First-principles data

crystal & system & theory & remark & result \\
\hline
AlCl₃ adsorbed on the hydroxylated (1̄11) surface of monoclinic HfO₂ carrying 2.3 terminal OH, 2.3 bridging OH and 2.3 H₂O per nm² & molecularly adsorbed at 0.76 per nm² & r²SCAN+rVV10 & not checked against measurements; counts from the monomer, though the vapour can be largely dimers; a bond of the surface opens & adsorption energy, negative when adsorption is favourable -3.00 eV \\
NO on an initially clean, non-crystalline InGaZnO₄ surface & molecularly adsorbed at 0.86 per nm² & r²SCAN+rVV10 & not checked against measurements; one small patch, and a learned potential made the glass; a bond of the surface opens & adsorption energy, negative when adsorption is favourable -0.48 eV \\
Al(CH3)3 adsorbed on Al/Ni-terminated NiAl(110) precovered with 7.5 Cl per nm² & 0.94 nm² cell & rev-vdW-DF2 & this method missed its lab check on clean surfaces & surface binding energy of the adsorbate, Eb (negative if bound) -0.57 eV \\
H₂O adsorbed on Cl-terminated Ge(100)-(2×1) with one Cl per dimer atom & molecularly adsorbed at 0.78 per nm² & rev-vdW-DF2//r²SCAN+rVV10 & not checked against measurements & adsorption energy, negative when adsorption is favourable -0.50 eV \\
MeNH2 adsorbed on Si(100)-(2×1), with one H on each dimer atom & molecularly adsorbed at 0.85 per nm² & CCSD(T)-corrected RPA+rSE//r²SCAN+rVV10 & not checked against measurements & adsorption energy, negative when adsorption is favourable -0.28 eV \\
SiH₂I₂ on amorphous SiO₂ with 4.1 OH/nm² & molecularly adsorbed at 0.69 per nm² & r²SCAN+rVV10 & this method missed its lab check; one small patch, and a learned potential made the glass; the surface is metastable, as it has a lower form & adsorption energy, negative when adsorption is favourable -0.70 eV \\
Si-terminated TiSi(210) slab with SiH₄ adsorbed (bulk axes b < c < a) & - & optB88-vdW//rev-vdW-DF2 & the same calculation in rev-vdW-DF2 missed its lab check & surface binding energy of the adsorbate, Eb (negative if bound) -1.04 eV \\
Si₂H₆ on an a-Si₃N₄ slab with 4.3 NH₂ and 4.3 NH per nm² & molecularly adsorbed at 0.86 per nm² & ωB97M-V//r²SCAN+rVV10 & not checked against measurements; one small patch, and a learned potential made the glass; the surface is metastable, as it has a lower form & adsorption energy, negative when adsorption is favourable -0.58 eV \\
cyclo[CH₂CH₂CH₂CH₂CHCH] on Si-terminated tetragonal WSi₂(112) & - & RPBE//rev-vdW-DF2 & the same calculation in rev-vdW-DF2 missed its lab check & surface binding energy of the adsorbate, Eb (negative if bound) -0.34 eV; E_f (vs. CH₄(g), H₂(g)) 5.68 eV \\
TaCl₅ on θ-TaN(0001) carrying a complete NH overlayer in the lattice sites of the next N layer & molecularly adsorbed at 1.12 per nm² & vdW-DF2 & not checked against measurements; an idealized termination & adsorption energy, negative when adsorption is favourable -0.80 eV \\
MoO2Br adsorbed on Mo/N-terminated β-Mo2N(001) & - & optB88-vdW//rev-vdW-DF2 & the same calculation in rev-vdW-DF2 missed its lab check & surface binding energy of the adsorbate, Eb (negative if bound) -5.46 eV; formation energy (reference phases: Mo(s), HBr(g), H₂O(g), H₂(g)) -4.06 eV \\
CHF₃ adsorbed on the clean α-Al₂O₃(0001) surface & molecularly adsorbed at 0.73 per nm² & HSE06-D3//r²SCAN+rVV10 & not checked against measurements & adsorption energy, negative when adsorption is favourable -0.73 eV \\
cyclic surface species [C(C(CH₃)₂)CHCHC(CH₂)CHCH] on Ru(0001) & - & RPBE//rev-vdW-DF2 & the same calculation in rev-vdW-DF2 missed its lab check & surface binding energy of the adsorbate, Eb (negative if bound) -1.54 eV; E_f (vs. CH₄(g), H₂(g)) 10.50 eV \\
Ti(CH₃)Cl₃ adsorbed on an aluminum-terminated γ-TiAl(110) slab & - & r²SCAN+rVV10//rev-vdW-DF2 & the same calculation in rev-vdW-DF2 missed its lab check; the slab's lower magnetic state isn't used & surface binding energy of the adsorbate, Eb (negative if bound) -2.51 eV; formation energy (reference phases: Ti(s), CH₄(g), HCl(g), H₂(g)) -5.66 eV \\
AlMe2(OiPr) adsorbed on fluorinated wurtzite ZnO(10-10), with 11.9 F per nm² & molecularly adsorbed at 0.75 per nm² & RPBE-D3//r²SCAN+rVV10 & not checked against measurements; counts from the monomer, though the vapour can be largely dimers; the surface is metastable, as it has a lower form; at best metastable, as a reacted form is lower in r2SCAN+rVV10; a bond of the surface opens & adsorption energy, negative when adsorption is favourable -2.18 eV \\
trimethyl(pyrrolidino)silane adsorbed on bare Cu(111) & molecularly adsorbed at 0.67 per nm² & r²SCAN+rVV10 & this method missed its lab check & adsorption energy, negative when adsorption is favourable -1.06 eV \\